{"compound": "La2YTi", "space_group": "Pmmm", "system": "on the lattice of La2YSc", "method": "PBEsol+DMFT", "maximum PM-phase persistent d-shell moment [Bohr magnetons]": 0.710, "max. instantaneous d moment [Bohr magnetons]": 1.790, "mass enhancement m*/m": 1.265}
{"compound": "ordered Ba1.5Sr0.5GeSe4", "space_group": "#6", "method": "r2SCAN", "unit cell dimension a [Å]": 7.132, "length of lattice vector b [Å]": 7.120, "unit cell dimension c [Å]": 9.002, "density [g/cm3]": 4.888, "⟨dNN⟩ [Å]": 2.609, "conventional unit cell angle β [degrees]": 108.4}
{"compound": "ordered Ga0.8Al0.2P0.8Sb0.2", "space_group": "#44", "method": "LDA", "enthalpy of formation [eV/atom]": -0.36}
{"compound": "Pd3Si2", "space_group": "#166", "method": "r2SCAN+SOC", "volume [Å^3/atom]": 14.3}